{"compound": "NbMnAl", "space_group": "P63/mmc", "system": "spins alternating (0001) planes", "method": "HISS", "calculated band gap [eV]": 0.00}
{"compound": "CuBi2S4", "space_group": "C2/m", "method": "PBEsol", "calculated band gap [eV]": 0.00}
{"compound": "C16H24Cl2N2O4", "space_group": "P-1", "system": "-1% biaxial strain in the (001) plane", "method": "HSE06+D3", "calculated band gap [eV]": 2.59}
{"compound": "Pb5Se3Te2", "space_group": "R-3m, #166", "method": "r²SCAN", "calculated band gap [eV]": 0.84}
{"compound": "Sr6AsP2At3", "space_group": "C2/m", "method": "HSE06", "calculated band gap [eV]": 2.25}
{"compound": "krypton", "space_group": "Fm-3m, #225", "system": "8 GPa", "lab value": "Kr (solid) at ambient pressure: band gap 11.6 eV (between occupied and unoccupied single-particle bands)", "method": "HSE06+D3", "calculated band gap [eV]": 9.31}
{"compound": "KTlO", "space_group": "C2/m", "system": "-0.8% uniaxial strain along [100]", "method": "N12", "calculated band gap [eV]": 1.22}
{"compound": "NiLa2P", "space_group": "Pnma, #62", "method": "HSE12", "calculated band gap [eV]": 0.00}
{"compound": "In2Sc2YN5", "space_group": "R3m, #160", "system": "uniaxial [0001] strain of +1.5%", "method": "r²SCAN", "calculated band gap [eV]": 1.06}
{"compound": "LuMg4La3", "space_group": "P4/mmm, #123", "system": "+2.25% equibiaxial strain in (001)", "method": "HSE06", "calculated band gap [eV]": 0.00}
{"compound": "RuBe4Ge", "space_group": "F-43m, #216", "method": "HSEsol", "calculated band gap [eV]": 0.00}
{"compound": "C6H4ClNO", "space_group": "P21", "method": "HSE06+D3(BJ)", "remark": "doubtful: the cell isn't fully relaxed", "calculated band gap [eV]": 2.52}
{"compound": "CuAgSb2O4", "space_group": "Pmn21", "method": "r²SCAN", "calculated band gap [eV]": 0.22}
{"compound": "LuNa3Cl6", "space_group": "R-3, #148", "method": "WC", "calculated band gap [eV]": 5.45}
{"compound": "Zn3Be2S5", "space_group": "R3m, #160", "system": "uniaxial [0001] strain of +2.4%", "method": "r²SCAN", "calculated band gap [eV]": 3.14}
{"compound": "ZnHgCd2Se4", "space_group": "Pm, #6", "method": "HSE06@PBE", "calculated band gap [eV]": 1.04}
{"compound": "NiAs-type VS", "space_group": "P63/mmc", "system": "at 7.5 GPa", "method": "r²SCAN", "calculated band gap [eV]": 0.00}
{"compound": "CuLaBaS2Se", "space_group": "Cmcm, #63", "system": "-1.5% equibiaxial strain in (100)", "method": "r²SCAN", "calculated band gap [eV]": 1.64}
{"compound": "Sc6AsS4", "space_group": "Cmcm, #63", "method": "HSEsol", "calculated band gap [eV]": 0.00}
{"compound": "scandium disilicide", "space_group": "Cmcm, #63", "method": "HSE06", "calculated band gap [eV]": 0.00}
{"compound": "Ta7Ru", "space_group": "Im-3m", "method": "HSE12s", "calculated band gap [eV]": 0.00}
{"compound": "AgZrPO5", "space_group": "C2/c", "method": "PBEsol", "calculated band gap [eV]": 2.93}
{"compound": "ZnHgMg2S4", "space_group": "R3m, #160", "system": "R3m ordered phase, 20% dissimilar pairs", "method": "LDA", "calculated band gap [eV]": 1.05}
{"compound": "ZnTl2F4", "space_group": "I4/mmm, #139", "system": "-2% equibiaxial strain in (001)", "method": "WC", "calculated band gap [eV]": 3.46}